Calculations on adsorbed W cluster of size n = 4 on an isolated MoS2 monolayer with a 1/16 fraction of S vacancies in its top S plane (lowest-energy structure found, unreacted with the surface) with HSE06+D3(BJ)//r2SCAN+rVV10 (remark: the same calculation in r2SCAN+rVV10 missed its lab check; rests on an intact structure that is metastable against reacting with the surface) yield a mean adsorption energy per atom relative to free atoms (positive = exothermic) of 5.40 eV.